Calculated properties

r2SCAN+U gives LaFeO2 (R-3m, no. 166) a cell volume per atom of 18.5 A^3/atom.
hybrid DFT (HSE06) predicts that KBPO4F (Cc, no. 9) has a calculated band gap E_g of 8.23 eV.
DFT (PBE) predicts that Nd2Au2Bi (P4/mbm, no. 127) (remark: 4f moments left out) has a net spin moment of 0.00 μ_B/atom.
r2SCAN+D3 predicts that Ti2RhH2 (I4/mmm, no. 139) has a cell volume per atom of 10.0 A^3/atom.
r2SCAN+U gives CaMnO(AsO4) (C2/c) a maximum local magnetic moment of 3.28 μ_B, a saturation magnetization of 0.00 T and an energy advantage of parallel spin alignment over the best alternative arrangement of -3 meV per magnetic atom.
DFT (r2SCAN) predicts that CsMg(N3)3 (R-3m, no. 166) has a cell volume per atom of 18.0 A^3/atom.
DFT (PBE) predicts that NpPd3Be2 (P6/mmm, no. 191) has a net spin moment of 0.72 μ_B/atom.
r2SCAN+rVV10 predicts that Li3BiHgS4 (Cm, no. 8) has a ΔH_f of -0.90 eV per atom.
DFT (r2SCAN) predicts that Gd2NiRh (Fm-3m) has a crystal density of 9.86 g/cm^3, a ΔE vs. competing phases of 50 meV/atom, a cohesive energy of 5.04 eV per atom and a density of states at the Fermi level of 0.56 per eV per atom.
r2SCAN+rVV10 predicts that NaCrIBr2 (Pnma, no. 62) has a net spin moment of 0.80 μ_B/atom.
hybrid DFT (HSE06) gives Mg2GeO4 (Fd-3m) a calculated smallest valence-to-conduction band separation at the same k-point of 5.28 eV. As measured, Mg2GeO4 (spinel, Fd-3m) has an optical gap of 5.1 eV (film, spectroscopic ellipsometry).
DFT (r2SCAN) gives Tl2CuNiCl6 (Cmmm) a maximum local magnetic moment of 1.48 μ_B, a saturation magnetization of 0.00 T and an energy advantage of parallel spin alignment over the best alternative arrangement of -60 meV per magnetic atom.
r2SCAN+U predicts that FeNbV2O8 (Cm, no. 8) has a crystal density of 4.28 g/cm^3.
r2SCAN+D4 predicts that Cd(OH)2 (Cmc2_1, no. 36) has a ΔH_f of -1.16 eV per atom. In the lab, Cd(OH)2 (hexagonal, P-3m1) shows a formation enthalpy of -561 kJ/mol, or -1.16 eV/atom (298 K).
DFT (r2SCAN) gives SrCuScTe3 (Cmcm, no. 63) a ΔH_f of -1.30 eV per atom.
r2SCAN+U predicts that Sr2MnInO5 (Ima2) (remark: the magnetic order is undecided) has a net spin moment of 0.44 μ_B/atom.
the RPA on formation and cohesion (on PBEsol's orbitals) gives CsCl-type NiSi an ACFDT-RPA formation energy of -0.15 eV per atom. Experimentally, NiSi (Pnma) has a formation enthalpy of -0.444 eV/atom (298 K, listed as formation energy).
DFT (r2SCAN) predicts that KCoH3 (P6_3/mmc, no. 194) (remark: the magnetic order is undecided) has a net spin moment of 0.00 μ_B/atom.
r2SCAN+U gives KBa2CoO4 (C2/c, no. 15) a crystal density of 4.86 g/cm^3 and a ΔE vs. competing phases of 44 meV/atom.
r2SCAN+U predicts that BaNi2(AsO4)2 (R-3, no. 148) has a calculated smallest valence-to-conduction band separation at the same k-point of 3.78 eV.
DFT (r2SCAN) predicts that Cs2TlSrBr5 (P2_1, no. 4) has a net spin moment of 0.00 μ_B/atom.
DFT (r2SCAN) gives Ba4Al5Si3 (P-6m2) a crystal density of 3.69 g/cm^3, a ΔE vs. competing phases of 7 meV/atom, a cohesive energy of 3.76 eV per atom and a density of states at the Fermi level of 0.51 per eV per atom.
DFT (r2SCAN) predicts that LaMoN3 (R-3c, no. 167) (spin-unpolarized) has a compression modulus of 225 GPa.
HSEsol gives SnGe2Cl4 (P-3m1) a net spin moment of 0.00 μ_B/atom.